Computed values

CuAg₂ (space group #156), substitutional In on the Ag site (site 6 of 6), 1 in every 24 substituted by DFT-r2SCAN -> substitution energy E_sub -0.2 eV